{"compound": "Nb-Mo compound NbMo7", "space_group": "P4/mmm, #123", "system": "+3.6% shear strain between [100] and [001]", "method": "r²SCAN", "average DOS within approximately ±0.2 eV of the Fermi level [states/eV per atom]": 0.508, "energy difference ΔE with respect to the unstrained lattice [meV/atom]": 6.695, "shear stress [GPa]": 3.772}
{"compound": "Cu3AsS3Se", "space_group": "Cm, #8", "system": "-0.75% biaxial strain in the (010) plane", "method": "LDA", "average DOS within approximately ±0.2 eV of the Fermi level [states/eV per atom]": 0.154}
{"compound": "TiSb3P", "space_group": "Pm, #6", "system": "+3% uniaxial strain along [010], other dimensions held", "method": "LDA", "average DOS within approximately ±0.2 eV of the Fermi level [states/eV per atom]": 0.715, "uniaxial stress (tension positive) [GPa]": 2.833}
{"compound": "1T-palladium diselenide", "system": "+2.4% uniaxial strain along [0001], other dimensions held", "method": "revTPSS", "average DOS within approximately ±0.2 eV of the Fermi level [states/eV per atom]": 0.400, "average Fermi velocity [10⁵ m/s]": 5.182, "energy difference ΔE with respect to the unstrained lattice [meV/atom]": 1.672, "uniaxial stress (tension positive) [GPa]": 1.260}
{"compound": "Pt-Al compound Pt8Al", "space_group": "I4/mmm, #139", "system": "-3% uniaxial strain along [001]", "method": "OFR2", "average DOS within approximately ±0.2 eV of the Fermi level [states/eV per atom]": 0.899, "energy difference ΔE with respect to the unstrained lattice [meV/atom]": 5.612, "uniaxial stress (tension positive) [GPa]": -3.812}
{"compound": "Ga4AlN2As3", "space_group": "R3m", "system": "at 10 GPa", "method": "r²SCAN", "average DOS within approximately ±0.2 eV of the Fermi level [states/eV per atom]": 0.057}
{"compound": "Rh-V-Al compound Rh2VAl", "space_group": "Fm-3m, #225", "method": "r²SCAN+SOC", "average DOS within approximately ±0.2 eV of the Fermi level [states/eV per atom]": 1.018, "maximum local spin moment [μ_B]": 1.478, "maximum magnitude of the site-projected orbital moment [μ_B]": 0.009}
{"compound": "lead zinc tin telluride Pb2ZnSnTe4", "space_group": "P4/mmm, #123", "system": "at 0.5 GPa", "method": "r²SCAN", "average DOS within approximately ±0.2 eV of the Fermi level [states/eV per atom]": 0.142}